CoAl3 (space group P4/mmm, #123)
functional: PBEsol+SOC
calculated band gap: 0.0 eV

ordered GeS0.25Se0.5Te0.25 (space group Pm, #6)
functional: PET-OMat-S (machine-learned potential)
remark: doubtful: it includes the strain energy of another functional's geometry
energy of formation: -0.2 eV/atom

MgHgZn3Se5 (space group R3m)
functional: PET-MAD-S 1.6 (machine-learned potential)
volume: 25 Å³/atom

4H-Ag (space group P63/mmc), started as P63/mmc
functional: revPBE
density of states within about 0.2 eV of the Fermi level: 0.268 states/eV per atom
mean Fermi velocity: 13.81 10⁵ m/s

ordered Ga0.75Al0.25P0.75Sb0.25 (space group Amm2, #38)
functional: DFT (PBE)
lattice constant a: 4.019 Å
lattice constant b: 8.055 Å
lattice constant c: 11.40 Å
density: 4.056 g/cm³
mean distance to the nearest neighbour: 2.422 Å

Pb6S5Se (space group P-3m1, #164)
functional: RPBE
calculated smallest direct gap: 0.602 eV

Cu2TlTe2 (space group I4/mmm)
functional: DFT (r2SCAN)
density of states within about 0.2 eV of the Fermi level: 0.322 states/eV per atom

LiPt4Au2Cd (space group Pmmm, #47)
functional: DFT (LDA)
energy of formation: -0.2 eV/atom